Simulation summary

amorphous InGaZnO4 of low density (4.75 g/cm³), Ga atom (bonded to 4 O at 1.81 to 1.89 Å), defect-free, quenched sample 6
functional: HSE06 on r2SCAN geometries
remark: such values missed their lab check; a learned potential made the glass
quadrupole coupling C_Q of ⁷¹Ga: -18.8 MHz